DFT results

According to r²SCAN+rVV10, an unsupported 6-cation-layer HfO2 (001) slab cleaved from the monoclinic P21/c phase (2×1 cell, bare, doped with 1 La for Hf and 1 interstitial H per 53 Å² cell, dopants in the outermost cation layer) (remark: not checked against measurements) has an avg. effective CN of La of 4.0, an average La bond length of 2.329 Å, an average Bader effective charge of La of 2.17 e, a shortest lanthanum–hydrogen distance of 3.06 Å and an average change in bond vectors far from the dopants of 0.01 Å.